amorphous In-Ga-Zn oxide (In:Ga:Zn = 2:1:2), defect-free
functional: r2SCAN with semicore states
remark: such values missed their lab check; a learned potential made the glass
highest average absolute ⁶⁷Zn quadrupole coupling constant C_Q of 7 quenched models: 24.8 MHz
sample-to-sample 1σ of the mean ⁶⁷Zn quadrupolar coupling strength C_Q, 7 quenched samples: 1.9 MHz
mean size of the quadrupole coupling C_Q of ⁷¹Ga, mean over 7 quenched samples: 17.9 MHz
average magnitude of the ⁷¹Ga quadrupole coupling constant C_Q, minimum of 7 quenched samples: 16.8 MHz
mean size of the quadrupole coupling C_Q of ⁷¹Ga, highest of 7 quenched samples: 20.2 MHz
1σ spread of the average magnitude of the ⁷¹Ga nuclear quadrupole coupling constant (C_Q) over 7 quenched structures: 1.2 MHz

amorphous In-Zn-O with In:Zn = 1:5, 60 Zn atoms, quenched, defect-free, sample ID 3
functional: r2SCAN
remark: such values missed their lab check; a learned potential made the glass
⁶⁷Zn C_Q magnitude averaged over all sites: 20.4 MHz
magnitude of the ⁶⁷Zn quadrupole coupling constant C_Q averaged over the 53 atoms with 4 O nearest neighbors: 19.7 MHz
magnitude of the ⁶⁷Zn quadrupole coupling constant C_Q averaged over the 6 atoms with 5 O nearest neighbors: 20.6 MHz

InGaZnO$_4$ quenched into the amorphous state at 3 K ps⁻¹, defect-free
functional: r2SCAN
remark: such values missed their lab check; a learned potential made the glass
highest average absolute ⁶⁷Zn quadrupole coupling constant C_Q of 8 quenched models: 24.0 MHz
sample-to-sample 1σ of the mean ⁶⁷Zn quadrupolar coupling strength C_Q, 8 quenched samples: 1.1 MHz
mean size of the quadrupole coupling C_Q of ⁷¹Ga, mean over 8 quenched samples: 15.8 MHz
average magnitude of the ⁷¹Ga quadrupole coupling constant C_Q, minimum of 8 quenched samples: 14.6 MHz
mean size of the quadrupole coupling C_Q of ⁷¹Ga, highest of 8 quenched samples: 17.6 MHz
1σ spread of the average magnitude of the ⁷¹Ga nuclear quadrupole coupling constant (C_Q) over 8 quenched structures: 0.9 MHz

amorphous Ga-Zn-O with Ga:Zn = 1:1, 36 Zn atoms, quenched, defect-free, sample ID 7
functional: HSE06 on r2SCAN geometries
remark: such values missed their lab check; a learned potential made the glass
⁶⁷Zn C_Q magnitude averaged over all sites: 22.6 MHz
magnitude of the ⁶⁷Zn quadrupole coupling constant C_Q averaged over the 30 atoms with 4 O nearest neighbors: 23.6 MHz
magnitude of the ⁶⁷Zn quadrupole coupling constant C_Q averaged over the 6 atoms with 5 O nearest neighbors: 18.0 MHz

amorphous mixed oxide of indium, gallium and zinc in the atomic proportions 2:1:3, 36 Zn atoms, quenched, defect-free, sample ID 5
functional: HSE06 on r2SCAN geometries
remark: such values missed their lab check; a learned potential made the glass
⁶⁷Zn C_Q magnitude averaged over all sites: 21.9 MHz
magnitude of the ⁶⁷Zn quadrupole coupling constant C_Q averaged over the 29 atoms with 4 O nearest neighbors: 21.3 MHz
magnitude of the ⁶⁷Zn quadrupole coupling constant C_Q averaged over the 6 atoms with 5 O nearest neighbors: 19.3 MHz